Relaxed structures from a DFT study of a Si dangling bond (backed by one Ge, one O and one Si) near the interface of HfO2/SiO2 on Si0.5Ge0.5(001) strained to Si

They can include metastable forms and reference structures, such as a clean host or a free molecule. Learned potentials proposed many of the starting structures, and made any amorphous part.

A reaction's end (Ge40H4Hf33O130Si82, charge +1, net moment 1 μB), relaxed in r2SCAN:
289
Lattice="10.8885 0 0 0 10.8885 0 1.0953 -0.3708 38.3968" pbc="T T T"
O 2.846 2.743 0.029
O 8.312 8.122 0.075
Si 9.463 9.266 0.129
Si 4.035 3.856 0.153
Si 1.971 7.044 0.228
Si 4.039 9.434 0.22
Si 1.592 1.733 0.262
Si 7.214 6.958 0.337
Si 7.485 1.801 0.416
Si 9.12 3.613 0.43
Si 0.205 8.101 1.436
Si 2.834 0.087 1.495
Si 5.647 2.744 1.541
Ge 5.604 8.22 1.529
Si 8.476 0.038 1.568
Si 3.024 5.482 1.577
Ge 0.071 2.791 1.677
Si 8.31 5.403 1.682
Si 4.253 1.377 2.905
Si 9.763 6.786 2.931
Ge 1.537 9.511 2.878
Ge 7.014 9.597 2.938
Ge 1.55 4.191 2.974
Ge 4.312 6.839 3.02
Ge 9.746 1.316 3.104
Ge 6.925 4.085 3.06
Si 5.582 0.02 4.345
Si 2.914 2.738 4.308
Si 8.383 8.164 4.296
Si 8.354 2.733 4.428
Si 0.166 5.484 4.409
Si 2.919 8.222 4.364
Ge 5.629 5.483 4.498
Ge 0.254 10.835 4.455
Ge 1.61 1.405 5.805
Ge 6.976 1.35 5.76
Ge 4.188 4.087 5.796
Si 9.72 4.095 5.793
Ge 1.568 6.838 5.756
Ge 7.063 6.871 5.823
Ge 9.674 9.498 5.787
Si 4.272 9.551 5.775
Si 2.95 0.016 7.2
Si 8.352 0.019 7.184
Ge 5.617 2.735 7.195
Si 11.056 2.729 7.193
Si 8.391 5.446 7.205
Si 2.899 5.498 7.207
Si 5.614 8.195 7.196
Ge 11.073 8.16 7.222
Ge 4.265 1.381 8.633
Si 9.696 1.363 8.572
Ge 1.552 4.108 8.575
Ge 6.997 4.111 8.608
Si 4.274 6.816 8.586
Ge 9.695 6.805 8.647
Ge 7.018 9.537 8.587
Ge 1.567 9.559 8.607
Ge 5.677 0.027 10.049
Si 11.002 -0.015 9.974
Si 8.343 2.697 9.984
Si 2.944 2.809 10.009
Si 5.596 5.454 10.005
Si 2.946 8.174 9.985
Si 8.356 8.198 10.048
Ge 11.082 5.44 10.07
Ge 1.546 1.369 11.243
Ge 9.624 4.071 11.413
Ge 6.972 6.807 11.398
Ge 1.592 6.857 11.432
Ge 4.301 9.515 11.413
Ge 7.036 1.392 11.508
Si 4.3 4.119 11.457
Si 9.685 9.545 11.451
Si 2.923 0.088 12.664
Ge 11.049 2.642 12.724
Si 2.974 5.514 12.833
Si 8.301 5.466 12.841
Si 11.055 8.189 12.814
Si 8.337 -0.05 12.927
Si 5.624 2.75 12.891
Ge 5.671 8.174 12.926
Ge 1.552 4.079 14.026
Ge 1.615 9.606 14.046
Si 4.245 1.317 14.167
Si 9.696 6.822 14.175
Ge 9.746 1.287 14.262
Ge 6.964 4.119 14.33
Ge 4.204 6.883 14.383
Ge 7.033 9.525 14.489
Si 2.638 2.516 15.389
Si 10.901 5.223 15.369
Si 0.544 0.188 15.534
Si 8.702 2.972 15.517
Si 3.263 8.795 15.548
Si 5.057 10.447 15.532
Si 5.836 5.773 15.674
Si 8.264 7.832 15.786
O 1.565 1.401 15.918
O 9.817 4.106 15.95
O 7.055 6.78 16.072
H 0.768 5.871 16.46
O 3.095 3.307 16.727
O 8.175 2.199 16.846
H 5.305 0.04 16.921
O 11.21 10.267 16.935
O 2.495 8.681 17.013
O 5.115 5.433 17.082
O 8.954 8.063 17.256
Si 1.297 9.367 17.899
O 6.499 3.575 18.212
Si 2.612 3.365 18.28
O 10.054 5.897 18.317
Si 7.872 2.726 18.354
O 1.09 3.969 18.375
Si 5.327 4.654 18.48
Si 9.811 7.485 18.529
O 11.247 8.23 18.554
O 9.254 3.461 18.818
O 2.695 1.877 18.876
O 3.841 4.195 18.968
Si 10.531 4.482 18.98
O 1.984 10.251 19.056
O 7.446 1.515 19.304
O 5.956 5.582 19.64
Si 2.095 0.765 19.872
O 9.02 7.738 19.945
O 0.598 1.295 20.227
O 6.69 10.076 20.31
O 10.765 4.731 20.544
Si 7.554 0.55 20.588
O 9.155 0.275 20.742
O 2.971 0.596 21.209
Si 6.419 5.193 21.151
Si 10.41 1.043 21.385
O 7.865 4.532 21.391
Si 9.226 7.998 21.545
Hf 6.027 8.81 21.653
O 5.319 4.155 21.775
O 6.421 6.669 21.843
O 10.409 8.953 21.882
O 7.111 1.211 21.983
O 3.29 5.76 21.989
O 10.053 2.426 22.228
Hf 9.749 4.472 22.161
O 4.175 8.235 22.198
O 9.35 6.587 22.395
O 7.895 8.585 22.379
O 2.884 3.146 22.502
Si 3.922 4.369 22.528
O 1.579 7.695 22.474
O 11.051 0.28 22.664
Si 3.045 7.188 22.694
O 5.414 10.29 22.909
Hf 3.183 1.039 23.13
Hf 0.719 9.233 23.442
O 11.325 4.822 23.469
O 2.607 9.959 23.612
Hf 7.617 6.65 23.665
Hf 6.608 0.855 23.873
O 4.936 1.97 23.919
O 1.614 1.814 24.057
O 6.503 5.021 24.144
O 3.87 4.609 24.182
Hf 10.461 1.541 24.29
O 8.436 1.989 24.335
O 8.892 4.872 24.27
O 3.379 7.215 24.369
O 5.911 7.629 24.361
Hf 1.875 3.831 24.5
Hf 4.463 9.201 24.456
O 11.493 7.83 24.981
Hf 10.462 6.035 25.063
O 8.767 7.461 25.115
O 10.664 10.602 25.06
O 6.247 10.153 25.223
Hf 7.533 3.614 25.338
Hf 5.071 5.933 25.309
O 3.743 0.342 25.378
O 11.027 3.08 25.583
O 1.412 5.483 25.793
O 6.612 1.676 25.88
Hf 4.574 2.207 26.055
O 2.745 3.012 26.224
O 5.619 4.019 26.253
Hf 2.185 7.321 26.334
O 3.744 8.777 26.356
O 6.732 6.276 26.646
O 3.791 6.03 26.833
O 8.631 9.772 26.85
O 9.819 5.995 26.936
Hf 6.846 -0.245 27.088
Hf 8.328 7.59 27.111
Hf 10.55 10.422 27.113
O 1.482 0.779 27.173
O 8.026 3.759 27.231
O 1.307 9.121 27.192
Hf 3.046 10.478 27.228
O 9.952 1.456 27.354
Hf 0.966 2.718 27.479
O 4.719 0.888 27.678
O 6.527 8.811 27.883
Hf 6.537 4.917 28.214
O 10.001 7.945 28.347
O 1.968 6.902 28.395
O 7.295 1.132 28.52
O 10.418 3.914 28.529
O 2.27 3.79 28.643
Hf 8.904 2.496 28.7
O 4.933 3.661 28.77
Hf 3.404 5.473 28.813
O 8.051 6.172 28.873
Hf 9.983 5.855 29.074
O 5.252 6.384 29.172
O 2.796 9.719 29.188
O 10.648 10.335 29.199
Hf 0.861 8.513 29.3
Hf 5.626 1.88 29.527
O 0.953 1.866 29.673
O 7.324 3.469 29.728
Hf 5.797 8.322 29.712
O 5.437 10.476 29.98
O 3.759 1.504 30.225
O 11.094 6.939 30.443
Hf 2.387 2.967 30.521
O 9.303 1.88 30.598
O 2.936 5.114 30.704
O 7.412 8.199 30.695
Hf 3.634 10.358 30.838
Hf 10.926 0.49 30.907
O 9.562 4.665 31.063
O 4.431 8.463 31.212
O 0.949 9.362 31.211
O 5.879 2.503 31.565
Hf 7.955 3.241 31.713
O 1.975 0.857 31.927
O 1.084 3.69 31.972
Si 10.604 4.502 32.276
Si 7.737 8.404 32.262
O 3.528 3.381 32.395
O 7.105 4.925 32.404
O 9.197 7.845 32.538
Hf 11.188 7.867 32.457
O 9.908 0.091 32.601
O 2.418 7.213 32.585
O 7.485 9.953 32.633
Si 4.858 2.602 32.836
Hf 2.539 5.185 32.773
O 11.259 5.812 32.947
O 7.833 1.709 32.96
O 3.246 9.838 33.022
O 6.526 7.59 33.081
Si 8.434 0.245 33.239
O 4.289 1.123 33.224
Si 2.778 0.475 33.311
O 4.75 5.941 33.265
Hf 4.084 7.951 33.272
O 9.792 3.577 33.378
Si 6.4 5.937 33.411
O 5.462 3.324 34.174
O 11.227 8.713 34.26
O 1.952 0.774 34.632
O 2.46 5.192 34.742
O 7.208 5.838 34.831
O 8.288 0.061 34.866
Si 10.007 3.429 35.033
O 3.447 7.612 35.142
O 11.529 2.876 35.397
O 8.812 2.51 35.585
O 9.672 4.91 35.577
O 9.286 7.463 35.583
O 3.508 2.54 35.667
Si 5.134 2.797 35.693
Si 10.786 8.131 35.686
O 6.216 1.569 35.84
Si 1.978 1.952 35.751
Si 8.518 6.049 35.776
Si 2.47 6.448 35.752
Si 7.829 1.241 35.864
O 11.854 6.979 36.071
O 10.836 9.213 36.94
O 5.465 3.791 36.955
O 1.886 1.25 37.218
O 2.897 5.874 37.223
O 7.915 5.952 37.289
O 8.154 0.775 37.374
H 5.739 9.615 37.377
H 10.702 3.675 37.504
O 4.013 7.942 38.218

A reaction's end (Ge40H4Hf33O130Si82, charge +1, net moment 1 μB), relaxed in r2SCAN:
289
Lattice="10.8885 0 0 0 10.8885 0 1.0953 -0.3708 38.3968" pbc="T T T"
O 2.841 2.764 0.028
Si 4.028 3.877 0.146
O 8.139 8.24 0.138
Si 9.413 9.262 0.146
Si 3.882 9.444 0.094
Si 1.873 7.04 0.213
Si 1.588 1.755 0.264
Si 7.213 6.919 0.309
Si 7.486 1.853 0.406
Si 9.123 3.658 0.418
Ge 5.335 7.976 1.3
Si 0.133 8.08 1.447
Si 2.809 0.103 1.498
Si 8.559 0.137 1.547
Si 5.639 2.768 1.533
Si 3.016 5.524 1.555
Ge 0.077 2.843 1.66
Si 8.306 5.421 1.698
H 6.258 9.2 1.904
Si 4.249 1.393 2.896
Ge 1.502 9.511 2.865
Ge 1.551 4.225 2.98
Si 9.74 6.785 2.969
Ge 9.786 1.387 3.141
Ge 6.914 4.096 3.065
Ge 4.267 6.826 3.104
Ge 7.213 9.83 3.121
Si 2.908 2.756 4.301
Si 8.388 8.148 4.346
Si 5.552 0.086 4.397
Si 8.35 2.767 4.437
Si 0.167 5.501 4.431
Si 2.883 8.26 4.373
Ge 0.257 -0.036 4.46
Ge 5.634 5.474 4.524
Ge 1.613 1.425 5.814
Ge 6.98 1.403 5.802
Ge 4.171 4.093 5.818
Si 9.716 4.116 5.814
Ge 1.557 6.865 5.784
Ge 9.673 9.53 5.816
Si 4.257 9.564 5.797
Ge 7.037 6.884 5.862
Si 2.947 0.043 7.212
Si 8.342 0.042 7.198
Si 11.051 2.744 7.201
Ge 5.603 2.765 7.223
Si 2.889 5.516 7.211
Si 8.391 5.469 7.221
Si 5.596 8.215 7.219
Ge 11.065 8.181 7.242
Si 9.693 1.381 8.587
Ge 1.546 4.126 8.587
Ge 6.994 4.138 8.629
Si 4.26 6.828 8.604
Ge 1.563 9.584 8.623
Ge 7.011 9.559 8.606
Ge 4.261 1.396 8.66
Ge 9.689 6.824 8.673
Si 10.998 0.005 9.985
Si 8.339 2.716 9.99
Si 2.938 2.828 10.012
Si 5.59 5.476 10.017
Si 2.937 8.192 9.992
Ge 5.672 0.042 10.06
Ge 11.075 5.452 10.076
Si 8.349 8.217 10.054
Ge 1.542 1.392 11.255
Ge 9.619 4.083 11.428
Ge 6.967 6.828 11.413
Ge 1.585 6.872 11.44
Ge 4.294 9.53 11.428
Ge 7.033 1.41 11.517
Si 4.294 4.135 11.465
Si 9.68 9.561 11.461
Si 2.919 0.104 12.658
Ge 11.041 2.657 12.725
Si 2.969 5.53 12.834
Si 8.297 5.482 12.835
Si 11.05 8.205 12.817
Si 8.332 -0.033 12.931
Si 5.618 2.765 12.893
Ge 5.663 8.19 12.93
Ge 1.548 4.093 14.03
Ge 1.613 9.625 14.048
Si 4.24 1.328 14.167
Si 9.691 6.836 14.177
Ge 9.74 1.302 14.271
Ge 6.962 4.136 14.329
Ge 4.201 6.892 14.39
Ge 7.027 9.542 14.495
Si 2.635 2.525 15.384
Si 10.897 5.239 15.367
Si 0.539 0.202 15.53
Si 8.699 2.992 15.51
Si 3.259 8.803 15.541
Si 5.047 10.455 15.532
Si 5.834 5.782 15.668
Si 8.256 7.845 15.781
O 1.56 1.414 15.921
O 9.813 4.123 15.956
O 7.045 6.796 16.076
H 0.765 5.891 16.456
O 3.097 3.316 16.723
O 8.165 2.218 16.838
H 5.284 0.053 16.921
O 11.204 10.279 16.933
O 2.487 8.686 17.007
O 5.119 5.43 17.08
O 8.948 8.071 17.255
Si 1.291 9.373 17.889
O 6.487 3.566 18.236
Si 7.868 2.728 18.35
Si 2.61 3.373 18.272
O 10.05 5.903 18.318
O 1.085 3.972 18.368
Si 5.32 4.657 18.478
Si 9.806 7.492 18.522
O 11.241 8.239 18.552
O 9.249 3.466 18.819
O 2.696 1.885 18.872
O 3.832 4.206 18.968
Si 10.528 4.486 18.97
O 1.982 10.254 19.05
O 7.461 1.504 19.293
O 5.95 5.588 19.639
Si 2.096 0.768 19.86
O 9.017 7.74 19.944
O 0.598 1.298 20.222
O 6.695 10.071 20.303
O 10.765 4.729 20.538
Si 7.56 0.545 20.579
O 9.159 0.265 20.744
Si 6.417 5.19 21.143
O 2.971 0.597 21.199
Si 10.414 1.039 21.378
O 7.865 4.531 21.389
Si 9.226 7.994 21.541
Hf 6.031 8.803 21.64
O 5.321 4.149 21.769
O 6.419 6.663 21.844
O 10.406 8.949 21.885
O 7.113 1.207 21.974
O 3.291 5.755 21.985
Hf 9.75 4.468 22.149
O 10.054 2.42 22.225
O 4.18 8.231 22.207
O 9.351 6.582 22.393
O 7.893 8.578 22.377
O 2.883 3.143 22.497
Si 3.923 4.364 22.52
O 1.582 7.691 22.47
O 11.06 0.277 22.657
Si 3.046 7.182 22.692
O 5.42 10.28 22.901
Hf 3.183 1.034 23.116
Hf 0.722 9.229 23.437
O 11.325 4.815 23.464
O 2.611 9.955 23.607
Hf 7.617 6.64 23.659
Hf 6.611 0.847 23.862
O 4.936 1.959 23.912
O 1.618 1.808 24.053
O 6.504 5.009 24.141
O 3.872 4.601 24.177
Hf 10.463 1.535 24.279
O 8.438 1.981 24.331
O 8.893 4.864 24.268
O 3.378 7.206 24.368
O 5.913 7.617 24.365
Hf 4.467 9.191 24.447
Hf 1.877 3.824 24.491
O 11.495 7.825 24.977
Hf 10.465 6.028 25.054
O 8.768 7.452 25.11
O 10.667 10.597 25.054
O 6.252 10.143 25.214
Hf 7.537 3.606 25.332
Hf 5.073 5.923 25.304
O 3.747 0.332 25.379
O 11.03 3.072 25.577
O 1.413 5.476 25.788
O 6.613 1.666 25.873
Hf 4.576 2.197 26.045
O 2.748 3.005 26.217
O 5.622 4.009 26.253
Hf 2.187 7.313 26.326
O 3.747 8.768 26.351
O 6.736 6.264 26.644
O 3.792 6.021 26.829
O 8.637 9.762 26.844
O 9.822 5.986 26.929
Hf 6.852 -0.256 27.077
Hf 8.332 7.579 27.103
Hf 10.556 10.413 27.104
O 1.488 0.769 27.171
O 8.03 3.748 27.227
O 1.311 9.112 27.189
Hf 3.053 10.468 27.223
O 9.959 1.446 27.35
Hf 0.97 2.709 27.467
O 4.723 0.881 27.676
O 6.533 8.802 27.878
Hf 6.541 4.905 28.208
O 10.005 7.934 28.343
O 1.968 6.891 28.391
O 7.301 1.119 28.513
O 10.424 3.902 28.522
O 2.273 3.781 28.637
Hf 8.909 2.485 28.691
O 4.935 3.651 28.771
Hf 3.407 5.466 28.805
O 8.055 6.159 28.87
Hf 9.987 5.845 29.064
O 5.256 6.374 29.167
O 2.8 9.706 29.187
O 10.653 10.325 29.195
Hf 0.864 8.502 29.295
Hf 5.632 1.868 29.516
O 0.961 1.853 29.674
O 7.327 3.453 29.722
Hf 5.808 8.31 29.706
O 5.442 10.458 29.976
O 3.767 1.486 30.223
O 11.095 6.929 30.442
Hf 2.399 2.953 30.508
O 9.307 1.866 30.593
O 2.946 5.105 30.699
O 7.422 8.19 30.695
Hf 3.641 10.341 30.833
Hf 10.932 0.478 30.902
O 9.565 4.651 31.049
O 4.438 8.445 31.209
O 0.95 9.348 31.21
O 5.885 2.488 31.56
Hf 7.962 3.22 31.704
O 1.983 0.837 31.93
O 1.095 3.678 31.956
Si 10.611 4.485 32.256
Si 7.743 8.39 32.263
O 3.534 3.365 32.39
O 7.116 4.908 32.398
O 9.201 7.829 32.546
Hf 11.193 7.851 32.451
O 9.912 0.079 32.6
O 2.421 7.198 32.585
O 7.489 9.936 32.644
Si 4.865 2.587 32.83
Hf 2.542 5.168 32.759
O 11.261 5.793 32.936
O 7.833 1.693 32.96
O 3.259 9.82 33.023
O 6.531 7.572 33.078
Si 8.439 0.232 33.239
O 4.297 1.109 33.226
Si 2.789 0.455 33.31
O 9.806 3.54 33.349
O 4.758 5.921 33.258
Hf 4.092 7.932 33.264
Si 6.406 5.918 33.401
O 5.468 3.312 34.169
O 11.236 8.702 34.261
O 1.969 0.748 34.638
O 2.456 5.168 34.733
O 7.22 5.821 34.823
O 8.299 0.057 34.871
Si 10.025 3.406 35.002
O 3.461 7.578 35.141
O 11.539 2.852 35.384
O 9.711 4.901 35.517
O 8.82 2.512 35.577
O 9.295 7.447 35.582
Si 1.989 1.934 35.746
O 3.517 2.526 35.668
Si 5.141 2.793 35.689
Si 8.549 6.021 35.739
Si 2.473 6.421 35.742
Si 10.794 8.117 35.683
O 6.228 1.57 35.849
Si 7.84 1.241 35.863
O 11.865 6.969 36.075
O 5.464 3.799 36.946
O 10.811 9.176 36.958
O 1.887 1.249 37.22
O 2.883 5.833 37.22
O 7.99 5.881 37.266
O 8.175 0.788 37.377
H 10.7 3.736 37.496
O 3.744 8.049 38.155

A reaction's end (Ge40H4Hf33O130Si82, charge +1, net moment 1 μB), relaxed in HSE06:
289
Lattice="10.8885 0 0 0 10.8885 0 1.0953 -0.3708 38.3968" pbc="T T T"
O 2.851 2.728 0.05
O 8.316 8.114 0.099
Si 9.464 9.257 0.14
Si 4.033 3.843 0.164
Si 1.971 7.045 0.231
Si 4.035 9.434 0.228
Si 1.597 1.72 0.273
Si 7.214 6.955 0.346
Si 7.479 1.794 0.431
Si 9.111 3.603 0.448
Si 0.204 8.093 1.442
Si 2.834 0.082 1.506
Ge 5.601 8.217 1.532
Si 8.474 0.029 1.571
Si 5.644 2.736 1.553
Si 3.02 5.475 1.574
Ge 0.068 2.783 1.68
Si 8.306 5.398 1.69
Si 4.252 1.37 2.914
Si 9.762 6.778 2.933
Ge 1.536 9.504 2.882
Ge 7.012 9.591 2.942
Ge 1.547 4.187 2.974
Ge 4.31 6.831 3.019
Ge 9.744 1.306 3.106
Ge 6.922 4.08 3.066
Si 5.579 0.013 4.347
Si 2.911 2.733 4.307
Si 8.382 8.156 4.294
Si 8.354 2.727 4.428
Si 0.162 5.477 4.41
Si 2.919 8.216 4.364
Ge 5.625 5.478 4.503
Ge 0.254 10.827 4.458
Ge 6.975 1.344 5.758
Ge 1.609 1.401 5.805
Ge 4.183 4.082 5.797
Si 9.718 4.089 5.792
Ge 1.567 6.832 5.753
Ge 7.062 6.866 5.823
Si 4.27 9.544 5.775
Ge 9.67 9.491 5.786
Si 2.95 0.01 7.197
Si 8.352 0.015 7.182
Ge 5.615 2.73 7.192
Si 11.052 2.724 7.191
Si 8.391 5.439 7.202
Si 2.897 5.495 7.206
Si 5.611 8.191 7.193
Ge 11.073 8.154 7.22
Ge 4.264 1.377 8.631
Si 9.694 1.359 8.568
Ge 1.549 4.104 8.57
Ge 6.996 4.106 8.604
Si 4.273 6.812 8.582
Ge 9.694 6.799 8.645
Ge 7.017 9.533 8.583
Ge 1.567 9.555 8.603
Ge 5.678 0.023 10.046
Si 10.999 -0.019 9.967
Si 8.342 2.692 9.979
Si 2.943 2.808 10.005
Si 5.593 5.451 9.997
Si 2.947 8.171 9.979
Si 8.356 8.195 10.043
Ge 11.082 5.435 10.069
Ge 1.545 1.365 11.233
Si 4.299 4.118 11.449
Ge 9.622 4.067 11.408
Ge 6.969 6.804 11.388
Ge 1.594 6.855 11.427
Ge 4.302 9.511 11.409
Si 9.685 9.542 11.443
Ge 7.036 1.389 11.506
Si 2.924 0.088 12.656
Ge 11.047 2.635 12.717
Si 2.979 5.514 12.825
Si 8.299 5.465 12.831
Si 11.052 8.187 12.803
Si 8.338 -0.057 12.918
Si 5.619 2.749 12.881
Ge 5.673 8.171 12.922
Ge 1.553 4.079 14.011
Ge 1.616 9.603 14.034
Si 4.243 1.316 14.156
Si 9.692 6.822 14.162
Ge 9.744 1.28 14.256
Ge 6.96 4.12 14.316
Ge 4.207 6.882 14.381
Ge 7.035 9.519 14.48
Si 10.895 5.221 15.348
Si 2.637 2.515 15.377
Si 0.549 0.187 15.522
Si 8.698 2.973 15.501
Si 3.267 8.797 15.534
Si 5.059 10.445 15.513
Si 5.844 5.773 15.669
Si 8.267 7.829 15.78
O 1.564 1.401 15.894
O 9.81 4.107 15.919
O 7.061 6.778 16.063
H 0.754 5.864 16.446
O 3.083 3.303 16.718
O 8.168 2.209 16.831
H 5.306 0.033 16.902
O 11.223 10.27 16.924
O 2.507 8.69 17.001
O 5.13 5.425 17.077
O 8.961 8.061 17.247
Si 1.31 9.372 17.886
O 6.493 3.561 18.219
Si 7.874 2.727 18.341
Si 2.606 3.37 18.27
O 10.069 5.908 18.316
O 1.089 3.98 18.371
Si 5.327 4.647 18.474
Si 9.822 7.494 18.52
O 11.257 8.238 18.536
O 9.249 3.477 18.791
O 2.68 1.886 18.871
O 3.838 4.194 18.95
Si 10.53 4.488 18.972
O 1.993 10.255 19.044
O 7.47 1.511 19.291
O 5.953 5.57 19.638
Si 2.092 0.767 19.863
O 9.041 7.753 19.938
O 0.59 1.277 20.223
O 6.689 10.081 20.297
O 10.748 4.717 20.538
Si 7.554 0.55 20.578
O 9.152 0.271 20.75
O 2.967 0.611 21.197
Si 6.407 5.193 21.151
Si 10.408 1.039 21.384
O 7.849 4.535 21.405
Si 9.225 7.995 21.54
Hf 6.023 8.81 21.634
O 5.304 4.166 21.778
O 6.406 6.669 21.837
O 10.397 8.946 21.912
O 7.103 1.209 21.969
O 3.28 5.771 21.999
O 10.053 2.421 22.224
Hf 9.739 4.471 22.159
O 4.178 8.24 22.198
O 9.338 6.581 22.381
O 7.886 8.572 22.359
O 2.877 3.162 22.511
Si 3.913 4.383 22.534
O 1.586 7.713 22.476
O 11.049 0.281 22.663
Si 3.046 7.202 22.698
O 5.436 10.274 22.907
Hf 3.167 1.05 23.119
Hf 0.723 9.242 23.449
O 11.304 4.817 23.474
O 2.616 9.97 23.606
Hf 7.608 6.652 23.657
Hf 6.606 0.859 23.861
O 4.921 1.954 23.908
O 1.604 1.828 24.045
O 3.865 4.618 24.185
O 6.499 5.027 24.153
Hf 10.459 1.551 24.282
O 8.43 1.998 24.331
O 8.882 4.879 24.266
O 3.379 7.228 24.37
O 5.909 7.627 24.369
Hf 1.868 3.84 24.505
Hf 4.468 9.208 24.456
O 11.49 7.837 24.983
Hf 10.453 6.042 25.06
O 8.76 7.453 25.11
O 10.665 10.619 25.061
O 6.244 10.167 25.224
Hf 7.525 3.621 25.343
Hf 5.07 5.935 25.318
O 3.736 0.345 25.388
O 11.029 3.078 25.585
O 1.404 5.494 25.783
O 6.602 1.689 25.86
Hf 4.566 2.204 26.04
O 2.739 3.014 26.218
O 5.612 4.022 26.258
Hf 2.182 7.327 26.336
O 3.735 8.786 26.353
O 6.727 6.278 26.655
O 3.782 6.04 26.835
O 8.636 9.775 26.849
O 9.814 6.003 26.934
Hf 6.853 -0.239 27.085
Hf 8.329 7.59 27.11
Hf 10.554 10.436 27.114
O 1.483 0.782 27.183
O 8.013 3.762 27.238
O 1.306 9.128 27.198
Hf 3.045 10.481 27.236
O 9.957 1.464 27.368
Hf 0.962 2.719 27.484
O 4.718 0.904 27.674
O 6.537 8.825 27.889
Hf 6.538 4.926 28.223
O 10.002 7.939 28.349
O 1.965 6.906 28.392
O 7.288 1.144 28.512
O 10.413 3.919 28.531
O 2.269 3.791 28.645
Hf 8.899 2.504 28.704
O 4.936 3.681 28.79
Hf 3.403 5.476 28.815
O 8.052 6.179 28.873
Hf 9.984 5.864 29.071
O 5.244 6.4 29.172
O 2.797 9.721 29.196
O 10.65 10.334 29.195
Hf 0.859 8.516 29.3
Hf 5.624 1.887 29.526
O 0.951 1.872 29.687
O 7.323 3.469 29.737
Hf 5.801 8.335 29.716
O 5.431 10.482 29.97
O 3.762 1.51 30.229
O 11.09 6.943 30.442
Hf 2.388 2.973 30.524
O 9.293 1.873 30.595
O 2.926 5.112 30.701
O 7.411 8.217 30.705
Hf 3.637 10.367 30.843
Hf 10.921 0.489 30.905
O 9.569 4.647 31.087
O 4.444 8.482 31.222
O 0.934 9.361 31.21
O 5.886 2.495 31.574
Hf 7.958 3.239 31.721
O 1.978 0.848 31.93
O 1.098 3.69 31.986
Si 10.617 4.494 32.294
Si 7.746 8.412 32.268
O 3.542 3.392 32.388
O 7.11 4.92 32.424
O 9.203 7.851 32.535
Hf 11.191 7.864 32.459
O 9.912 0.097 32.604
O 2.431 7.217 32.588
O 7.495 9.955 32.65
Si 4.859 2.602 32.838
Hf 2.548 5.191 32.774
O 11.273 5.811 32.941
O 7.849 1.711 32.969
O 3.253 9.843 33.025
O 6.542 7.592 33.087
Si 8.444 0.249 33.248
O 4.281 1.128 33.222
Si 2.777 0.474 33.314
O 4.767 5.955 33.275
Hf 4.094 7.956 33.277
O 9.821 3.575 33.406
Si 6.414 5.943 33.421
O 5.453 3.313 34.183
O 11.222 8.703 34.267
O 1.953 0.776 34.634
O 2.47 5.207 34.742
O 7.22 5.847 34.84
O 8.299 0.064 34.875
Si 10.023 3.424 35.058
O 3.46 7.622 35.146
O 11.541 2.869 35.431
O 8.831 2.5 35.601
O 9.672 4.9 35.601
O 9.3 7.452 35.599
O 3.515 2.521 35.683
Si 5.138 2.783 35.701
Si 10.795 8.127 35.695
O 6.229 1.566 35.839
Si 1.987 1.937 35.767
Si 8.525 6.046 35.79
Si 2.485 6.459 35.753
Si 7.84 1.24 35.873
O 11.874 6.988 36.077
O 5.465 3.769 36.968
O 10.838 9.201 36.953
O 1.903 1.225 37.226
O 2.91 5.885 37.223
O 7.916 5.954 37.298
O 8.15 0.781 37.386
H 5.729 9.614 37.383
H 10.682 3.661 37.519
O 4.003 7.949 38.238
